CeTb3N4 (P2/c) was studied in r2SCAN meta-GGA, where its E_form equals -1.88 eV/atom.

Within r²SCAN+rVV10, hexagonal La5Sb3Br (P63/mcm) is found to have an E_form of -1.46 eV/atom.

Within r2SCAN meta-GGA, monoclinic Bi2MgRuO6 (P21/c) is found to have an E_form of -1.57 eV/atom.

Within r2SCAN meta-GGA, Ba2Au3GaAl4 (P-4m2) is found to have an E_form of -0.59 eV/atom.